Relaxed structures from a DFT study of these cases:
- solid Ga2(C8H5F3NO)2(OtBu)4 (C8H5F3NO has SMILES [O-]C(=Cc1ccccn1)C(F)(F)F); molecular crystal, hypothetical packing copied from the Al analogue
- gaseous Ga2(C8H5F3NO)2(OtBu)4 (C8H5F3NO has SMILES [O-]C(=Cc1ccccn1)C(F)(F)F); hypothetical packing copied from the Al analogue

They can include metastable forms, forms that only their symmetry keeps from distorting, and reference structures, such as a clean host or a free molecule. Many lattices were held, and may come from another functional.

The crystal (GaC16H23NO3F3), relaxed in rev-vdW-DF2 with the lattice free:
{"group": "P2_1/c", "cell": {"a": 10.631, "b": 20.17, "c": 19.902, "beta": 121.65}, "sites": [["C", "4e", 0.0055, 0.626, 0.9751], ["C", "4e", 0.0136, 0.19, 0.965], ["C", "4e", 0.0163, 0.179, 0.7594], ["C", "4e", 0.0431, 0.2039, 0.3072], ["C", "4e", 0.0586, 0.0787, 0.0283], ["C", "4e", 0.069, 0.0173, 0.2942], ["C", "4e", 0.1081, 0.2425, 0.7801], ["C", "4e", 0.1201, 0.1486, 0.0369], ["C", "4e", 0.1231, 0.1095, 0.5218], ["C", "4e", 0.1311, 0.5847, 0.0149], ["C", "4e", 0.1376, 0.6975, 0.9413], ["C", "4e", 0.1569, 0.5291, 0.7083], ["C", "4e", 0.1813, 0.0246, 0.2685], ["C", "4e", 0.2468, 0.1478, 0.5497], ["C", "4e", 0.26, 0.6004, 0.017], ["C", "4e", 0.2647, 0.659, 0.9808], ["C", "4e", 0.2683, 0.537, 0.4396], ["C", "4e", 0.2692, 0.23, 0.8447], ["C", "4e", 0.2736, 0.1445, 0.0482], ["C", "4e", 0.2834, 0.6109, 0.4274], ["C", "4e", 0.2992, 0.6972, 0.1846], ["C", "4e", 0.3121, 0.6216, 0.3605], ["C", "4e", 0.331, 0.7359, 0.6987], ["C", "4e", 0.3386, 0.0192, 0.3406], ["C", "4e", 0.3563, 0.0409, 0.7525], ["C", "4e", 0.362, 0.1138, 0.735], ["C", "4e", 0.3679, 0.1261, 0.5354], ["C", "4e", 0.4098, 0.6407, 0.5044], ["C", "4e", 0.416, 0.6525, 0.2101], ["C", "4e", 0.4406, 0.1767, 0.2485], ["C", "4e", 0.4785, 0.7133, 0.7375], ["C", "4e", 0.4954, 0.143, 0.7601], ["F", "4e", 0.2596, 0.0058, 0.6859], ["F", "4e", 0.3082, 0.0337, 0.8038], ["F", "4e", 0.3563, 0.0613, 0.5128], ["F", "4e", 0.3656, 0.1633, 0.4768], ["F", "4e", 0.4896, 0.0091, 0.7857], ["F", "4e", 0.4945, 0.6344, 0.8993], ["Ga", "4e", 0.0418, 0.1456, 0.1628], ["Ga", "4e", 0.19, 0.2289, 0.6499], ["H", "4e", 0.0042, 0.6659, 0.589], ["H", "4e", 0.0273, 0.158, 0.8133], ["H", "4e", 0.0429, 0.5277, 0.6568], ["H", "4e", 0.0447, 0.5241, 0.256], ["H", "4e", 0.0448, 0.2206, 0.3603], ["H", "4e", 0.0527, 0.054, 0.9774], ["H", "4e", 0.0534, 0.58, 0.4816], ["H", "4e", 0.0551, 0.1417, 0.7341], ["H", "4e", 0.0579, 0.2401, 0.9687], ["H", "4e", 0.0725, 0.6935, 0.2392], ["H", "4e", 0.0759, 0.5325, 0.8188], ["H", "4e", 0.0903, 0.0539, 0.3401], ["H", "4e", 0.0933, 0.6942, 0.5389], ["H", "4e", 0.1016, 0.6894, 0.7829], ["H", "4e", 0.1088, 0.1582, 0.322], ["H", "4e", 0.1173, 0.0636, 0.4914], ["H", "4e", 0.1251, 0.5407, 0.0451], ["H", "4e", 0.1313, 0.0489, 0.0813], ["H", "4e", 0.1373, 0.7435, 0.9124], ["H", "4e", 0.1734, 0.5151, 0.3864], ["H", "4e", 0.1769, 0.5787, 0.7352], ["H", "4e", 0.1848, 0.6798, 0.1532], ["H", "4e", 0.2204, 0.6019, 0.3043], ["H", "4e", 0.2337, 0.5213, 0.6876], ["H", "4e", 0.2433, 0.6991, 0.6786], ["H", "4e", 0.2532, 0.5297, 0.4898], ["H", "4e", 0.2648, 0.1223, 0.9952], ["H", "4e", 0.2756, 0.2172, 0.9002], ["H", "4e", 0.3172, 0.1889, 0.8292], ["H", "4e", 0.3244, 0.675, 0.3531], ["H", "4e", 0.3248, 0.1937, 0.0579], ["H", "4e", 0.3356, 0.225, 0.355], ["H", "4e", 0.3459, 0.1125, 0.099], ["H", "4e", 0.347, 0.143, 0.2266], ["H", "4e", 0.3531, 0.5273, 0.8729], ["H", "4e", 0.3564, 0.568, 0.0473], ["H", "4e", 0.3605, 0.0612, 0.3806], ["H", "4e", 0.3644, 0.6748, 0.9825], ["H", "4e", 0.368, 0.5096, 0.4518], ["H", "4e", 0.3853, 0.6363, 0.5516], ["H", "4e", 0.3973, 0.5995, 0.1993], ["H", "4e", 0.4068, 0.6116, 0.7135], ["H", "4e", 0.4139, 0.5962, 0.3729], ["H", "4e", 0.4196, 0.0202, 0.322], ["H", "4e", 0.4243, 0.6936, 0.4964], ["H", "4e", 0.4852, 0.1149, 0.9764], ["N", "4e", 0.0098, 0.6814, 0.9363], ["N", "4e", 0.4083, 0.2418, 0.2334], ["O", "4e", 0.1003, 0.233, 0.2085], ["O", "4e", 0.1319, 0.1789, 0.1069], ["O", "4e", 0.1537, 0.6469, 0.4119], ["O", "4e", 0.175, 0.0893, 0.2365], ["O", "4e", 0.2312, 0.1409, 0.7005], ["O", "4e", 0.2762, 0.2046, 0.5864]]}

A free molecule (32 C, 6 F, 2 Ga, 46 H, 2 N and 6 O atoms), relaxed in rev-vdW-DF2:
94
pbc="F F F"
H -5.317 3.48 -0.214
H 2.456 -4.557 3.692
H -3.496 2.907 -1.881
H 3.407 -2.94 1.988
H -5.114 2.602 2.114
H -0.005 -4.529 4.109
H -3.966 1.446 3.767
H -2.143 -3.745 3.66
H -1.657 1.412 -1.157
H 1.871 -1.332 0.896
H 2.334 3.528 -4.187
H 2.794 2.103 -3.227
H 2.267 3.598 -2.407
H -0.652 1.259 -4.574
H 1.047 0.712 -4.56
H 0.59 2.168 -5.478
H -0.164 4.269 -2.417
H -1.349 3.325 -3.36
H -0.119 4.307 -4.206
H 2.939 0.054 -3.742
H 2.732 -1.717 -3.669
H 4.348 -1.013 -3.936
H 4.189 1.259 -1.806
H 4.762 0.288 -0.421
H 5.568 0.149 -2.008
H 4.394 -2.18 -0.34
H 5.17 -2.406 -1.933
H 3.509 -3.01 -1.649
H -0.421 -0.813 -3.429
H -0.757 -2.546 -3.645
H 0.707 -2.04 -2.762
H -3.177 -1.447 -0.967
H -3.054 -2.272 -2.545
H -2.698 -0.528 -2.429
H 0.082 -3.375 -0.74
H -1.33 -3.974 -1.654
H -1.563 -3.254 -0.045
H 2.432 2.038 3.302
H 2.741 0.544 2.377
H 1.233 0.716 3.33
H 0.708 3.74 2.411
H -0.524 2.469 2.582
H -0.303 3.292 1.008
H 1.81 2.988 -0.299
H 3.049 1.802 0.234
H 2.831 3.327 1.125
F -0.953 1.062 5.709
F -3.128 0.773 5.832
F -1.805 -0.952 5.523
F -4.451 -3.625 3.382
F -4.973 -1.599 2.717
F -4.768 -3.215 1.246
O 0.304 1.738 -2.122
O 2.397 -0.721 -1.162
O -0.99 0.1 3.081
O -2.597 -1.45 1.28
C -4.474 2.846 0.068
C 1.813 -3.847 3.168
C -3.477 2.526 -0.859
C 2.345 -2.952 2.234
C -4.369 2.355 1.356
C 0.451 -3.83 3.407
C -3.151 1.152 3.109
C -1.809 -3.019 2.921
C -2.447 1.689 -0.458
C 1.489 -2.049 1.623
C -3.279 1.538 1.73
C -0.389 -2.918 2.728
C -2.067 0.539 3.671
C -2.764 -2.357 2.202
N -2.349 1.184 0.788
N 0.164 -2.006 1.868
O -0.578 -0.777 -0.767
O 0.625 0.795 0.71
C -2.003 0.356 5.183
C -4.235 -2.704 2.4
C 2.095 2.95 -3.28
C 0.395 1.598 -4.555
C -0.304 3.668 -3.328
C 3.397 -0.884 -3.396
C 4.594 0.28 -1.51
C 4.215 -2.196 -1.426
C -0.35 -1.799 -2.947
C -2.609 -1.493 -1.906
C -0.978 -3.186 -0.97
C 1.957 1.248 2.698
C 0.216 2.9 1.896
C 2.301 2.534 0.575
C 0.644 2.462 -3.315
C 3.632 -0.853 -1.884
C -1.139 -1.82 -1.64
C 1.268 1.869 1.482
Ga 0.935 0.352 -1.137
Ga -0.963 -0.362 1.171

A free molecule (32 C, 6 F, 2 Ga, 46 H, 2 N and 6 O atoms), relaxed in rev-vdW-DF2:
94
pbc="F F F"
H -5.392 3.255 -0.37
H 2.568 -4.577 3.597
H -3.603 2.601 -2.04
H 3.466 -2.962 1.861
H -5.127 2.522 2.001
H 0.116 -4.567 4.07
H -3.947 1.46 3.69
H -2.042 -3.81 3.653
H -1.714 1.191 -1.262
H 1.9 -1.365 0.807
H 0.025 4.712 -2.74
H 0.276 3.746 -1.263
H -1.222 3.553 -2.205
H 2.491 2.124 -3.9
H 2.519 2.903 -2.293
H 2.184 3.871 -3.746
H 0.326 1.762 -5.108
H -0.031 3.514 -5.037
H -1.211 2.33 -4.401
H 2.644 -1.769 -3.627
H 4.092 -0.857 -4.114
H 2.577 0.007 -3.739
H 4.176 1.378 -2.115
H 4.916 0.508 -0.741
H 5.54 0.266 -2.395
H 4.634 -1.965 -0.493
H 5.178 -2.282 -2.165
H 3.583 -2.876 -1.614
H -1.265 -4.065 -1.674
H -1.522 -3.337 -0.072
H 0.133 -3.459 -0.744
H -0.307 -0.905 -3.444
H -0.694 -2.634 -3.675
H 0.769 -2.175 -2.77
H -2.985 -2.395 -2.574
H -2.638 -0.649 -2.512
H -3.125 -1.526 -1.023
H 2.706 0.401 2.359
H 1.186 0.577 3.294
H 2.416 1.866 3.332
H 0.772 3.659 2.473
H -0.497 2.417 2.586
H -0.238 3.286 1.047
H 2.934 3.181 1.23
H 1.935 2.979 -0.224
H 3.08 1.687 0.266
F -0.895 1.012 5.619
F -3.082 0.881 5.775
F -1.888 -0.941 5.498
F -4.348 -3.775 3.361
F -4.904 -1.732 2.776
F -4.718 -3.297 1.248
O 0.257 1.335 -2.523
O 2.521 -0.558 -1.102
O -1.001 0.038 3.029
O -2.561 -1.551 1.251
C -4.532 2.654 -0.068
C 1.907 -3.874 3.085
C -3.549 2.293 -0.995
C 2.411 -2.98 2.135
C -4.392 2.244 1.245
C 0.551 -3.866 3.356
C -3.142 1.131 3.035
C -1.728 -3.084 2.905
C -2.493 1.505 -0.564
C 1.535 -2.083 1.543
C -3.285 1.461 1.643
C -0.311 -2.964 2.693
C -2.067 0.516 3.609
C -2.701 -2.451 2.185
N -2.361 1.076 0.707
N 0.216 -2.048 1.822
O -0.526 -0.863 -0.795
O 0.604 0.79 0.662
C -1.998 0.369 5.126
C -4.164 -2.819 2.405
C -0.138 3.723 -2.282
C 2.017 2.891 -3.271
C -0.138 2.556 -4.504
C 3.211 -0.844 -3.452
C 4.626 0.426 -1.8
C 4.303 -2.046 -1.54
C -0.924 -3.273 -0.99
C -0.277 -1.899 -2.97
C -2.548 -1.595 -1.956
C 1.933 1.11 2.692
C 0.264 2.849 1.925
C 2.373 2.445 0.633
C 0.518 2.618 -3.119
C 3.643 -0.736 -1.986
C -1.079 -1.911 -1.672
C 1.287 1.798 1.488
Ga 0.938 0.327 -1.174
Ga -0.948 -0.438 1.125
